Calculated properties

Task: estimate the hybrid DFT (HSE06) result for the (010) facet of La2CuSi2 [#12] (d_slab = 8.4 Å).
Answer: density of electronic states g(E) within roughly 0.2 eV on either side of the Fermi level 0.540 states/eV per atom

Task: estimate the HISS result for the (010) surface of In4GaAs4Sb [Cm] (8.6 Å film).
Answer: calculated Eg 1.73 eV

Task: estimate the HISS result for the (0001) surface of Ni3AuBi8 [R-3] (7.5 Å film) (remark: doubtful: the cells may differ in a second way, such as a distortion that only some of them made, so their differences needn't come from the stated change).
Answer: electron work function 4.36 eV

Task: estimate the r²SCAN+SOC result for Hf3ZrV4C6N2 [Pm] (remark: doubtful: it includes the strain energy of another functional's geometry).
Answer: excess enthalpy over a mechanical mixture of R-3m Hf2V2C3N and R-3m Zr2V2C3N 0.269 meV atom⁻¹